Calculated properties

| crystal | theory | remark | formation energy [eV/atom] | measured |
|---|---|---|---|---|
| 3R-molybdenum diselenide | MACE-MPA-0 (machine-learned potential) | doubtful: it includes the strain energy of another functional's geometry | -0.67 | MoSe2 (P63/mmc): formation enthalpy = -234.4 kJ/mol (298 K, fluorine combustion calorimetry) |